DFT results

Calculations on non-crystalline zinc gallium indium oxide (Ga/(Zn+Ga+In) = 0.35, In/(Zn+Ga+In) = 0.27) with r2SCAN+rVV10 (remark: a learned potential made the glass) yield an optical dielectric constant of 4.01 and an ε<sub>static</sub> of 12.6. Calculations on non-crystalline Se<sub>0.79</sub>Sb<sub>0.11</sub>Ge<sub>0.1</sub> with r2SCAN+rVV10 (remark: a learned potential made the glass) yield an optical dielectric constant of 7.74 and an ε<sub>static</sub> of 12.7. Calculations on non-crystalline zinc tin oxide (Sn/(Zn+Sn) = 0.29) with r2SCAN+rVV10 (remark: a learned potential made the glass) yield an optical dielectric constant of 4.33 and an ε<sub>static</sub> of 15.1. Calculations on non-crystalline BNH (atomic ratio B:N:H = 47:41:12, density 2.816 g/cm³) with r2SCAN+rVV10 (remark: a learned potential made the glass; the glass is under strong stress) yield an optical dielectric constant of 5.13 and an ε<sub>static</sub> of 8.86. Calculations on amorphous Si43La24Nb19Bi14 oxide with r2SCAN+rVV10 (remark: a learned potential made the glass) yield an optical dielectric constant of 3.50 and an ε<sub>static</sub> of 15.1. With r2SCAN+rVV10, we obtain for non-crystalline aluminum hafnium oxynitride (Al<sub>0.82</sub>Hf<sub>0.18</sub>O<sub>0.667</sub>N<sub>0.615</sub>) (remark: a learned potential made the glass) an optical dielectric constant of 4.02 and an ε<sub>static</sub> of 11.7. With r2SCAN+rVV10, we obtain for non-crystalline Ti<sub>0.59</sub>La<sub>0.41</sub>O<sub>x</sub> (remark: a learned potential made the glass) an optical dielectric constant of 4.62 and an ε<sub>static</sub> of 24.8. With r2SCAN+rVV10, we obtain for non-crystalline indium zinc oxide (In<sub>0.86</sub>Zn<sub>0.14</sub>O<sub>1.43</sub>) (remark: a learned potential made the glass) an optical dielectric constant of 4.64 and an ε<sub>static</sub> of 17.5. Calculations on non-crystalline Sn<sub>0.34</sub>Ga<sub>0.28</sub>Zn<sub>0.26</sub>Si<sub>0.12</sub>O<sub>x</sub> with r2SCAN+rVV10 (remark: a learned potential made the glass) yield an optical dielectric constant of 3.70 and an ε<sub>static</sub> of 13.4. With r2SCAN+rVV10, we obtain for amorphous Ti55Hf45 oxide (remark: a learned potential made the glass) an optical dielectric constant of 5.07 and an ε<sub>static</sub> of 24.5. Calculations on amorphous Zr80Mg12Sr8 oxynitride with 17% N with r2SCAN+rVV10 (remark: a learned potential made the glass) yield an optical dielectric constant of 4.88 and an ε<sub>static</sub> of 23.2. Calculations on non-crystalline Se<sub>0.79</sub>Si<sub>0.15</sub>As<sub>0.06</sub> with r2SCAN+rVV10 (remark: a learned potential made the glass) yield an optical dielectric constant of 6.02 and an ε<sub>static</sub> of 7.50. With r2SCAN+rVV10, we obtain for amorphous Si60B32Zr8 oxide (remark: a learned potential made the glass) an optical dielectric constant of 2.26 and an ε<sub>static</sub> of 4.22. With r2SCAN+rVV10, we obtain for non-crystalline Te<sub>0.42</sub>Si<sub>0.41</sub>Ge<sub>0.17</sub> (remark: a learned potential made the glass) an optical dielectric constant of 12.9 and an ε<sub>static</sub> of 16.9. With r2SCAN+rVV10, we obtain for non-crystalline Ti<sub>0.79</sub>La<sub>0.13</sub>Nb<sub>0.08</sub>O<sub>x</sub> (remark: a learned potential made the glass) an optical dielectric constant of 5.38 and an ε<sub>static</sub> of 30.7. Calculations on non-crystalline silicon lanthanum boron oxynitride (Si<sub>0.54</sub>La<sub>0.4</sub>B<sub>0.06</sub>O<sub>0.979</sub>N<sub>0.527</sub>) with r2SCAN+rVV10 (remark: a learned potential made the glass) yield an optical dielectric constant of 3.76 and an ε<sub>static</sub> of 16.3. With r2SCAN+rVV10, we obtain for glassy SiCaOxNy (Si:Ca = 66:34, O:N = 48:52) (remark: a learned potential made the glass) an optical dielectric constant of 3.38 and an ε<sub>static</sub> of 9.78. Calculations on amorphous Hf75Si25 oxynitride with 50% N with r2SCAN+rVV10 (remark: a learned potential made the glass) yield an optical dielectric constant of 5.25 and an ε<sub>static</sub> of 21.7. Calculations on non-crystalline Sn<sub>0.52</sub>Zn<sub>0.28</sub>Ge<sub>0.2</sub>O<sub>x</sub> with r2SCAN+rVV10 (remark: a learned potential made the glass) yield an optical dielectric constant of 3.98 and an ε<sub>static</sub> of 13.7. Calculations on amorphous Nb50La35Hf15 oxide with r2SCAN+rVV10 (remark: a learned potential made the glass) yield an optical dielectric constant of 4.41 and an ε<sub>static</sub> of 23.9. With r2SCAN+rVV10, we obtain for non-crystalline Zn<sub>0.68</sub>Sn<sub>0.25</sub>Al<sub>0.07</sub>O<sub>x</sub> (remark: a learned potential made the glass) an optical dielectric constant of 4.11 and an ε<sub>static</sub> of 13.4. Calculations on glassy SiLaAlOxNy (Si:La:Al = 67:19:14, O:N = 40:60) with r2SCAN+rVV10 (remark: a learned potential made the glass) yield an optical dielectric constant of 3.88 and an ε<sub>static</sub> of 12.4. With r2SCAN+rVV10, we obtain for non-crystalline Si<sub>0.76</sub>Ga<sub>0.24</sub>O<sub>x</sub> (remark: a learned potential made the glass) an optical dielectric constant of 2.33 and an ε<sub>static</sub> of 4.94. With r2SCAN+rVV10, we obtain for amorphous Hf58La23Ta19 oxide (remark: a learned potential made the glass) an optical dielectric constant of 4.33 and an ε<sub>static</sub> of 21.6. Calculations on non-crystalline La<sub>0.35</sub>Al<sub>0.33</sub>Hf<sub>0.32</sub>O<sub>x</sub> with r2SCAN+rVV10 (remark: a learned potential made the glass) yield an optical dielectric constant of 3.79 and an ε<sub>static</sub> of 18.5. With r2SCAN+rVV10, we obtain for amorphous Si40Al31Hf29 oxynitride with 26% N (remark: a learned potential made the glass) an optical dielectric constant of 3.42 and an ε<sub>static</sub> of 10.1. Calculations on non-crystalline germanium-phosphorus-selenium-sulfur (30 at.% Ge, 10 at.% P, 20 at.% Se and 40 at.% S) with r2SCAN+rVV10 (remark: a learned potential made the glass) yield an optical dielectric constant of 6.27 and an ε<sub>static</sub> of 9.14. Calculations on amorphous Ti58Hf37Ge5 oxide with r2SCAN+rVV10 (remark: a learned potential made the glass) yield an optical dielectric constant of 4.92 and an ε<sub>static</sub> of 22.6. With r2SCAN+rVV10, we obtain for non-crystalline Ta<sub>0.5</sub>Si<sub>0.43</sub>Ti<sub>0.07</sub>O<sub>x</sub> (remark: a learned potential made the glass) an optical dielectric constant of 3.35 and an ε<sub>static</sub> of 10.3. Calculations on non-crystalline Hf<sub>0.5</sub>Si<sub>0.29</sub>La<sub>0.21</sub>O<sub>x</sub> with r2SCAN+rVV10 (remark: a learned potential made the glass) yield an optical dielectric constant of 3.65 and an ε<sub>static</sub> of 15.8. With r2SCAN+rVV10, we obtain for amorphous Hf48Y33Si19 oxide (remark: a learned potential made the glass) an optical dielectric constant of 3.77 and an ε<sub>static</sub> of 16.1. Calculations on non-crystalline In<sub>0.78</sub>Ga<sub>0.13</sub>Hf<sub>0.09</sub>O<sub>x</sub> with r2SCAN+rVV10 (remark: a learned potential made the glass) yield an optical dielectric constant of 4.33 and an ε<sub>static</sub> of 15.6.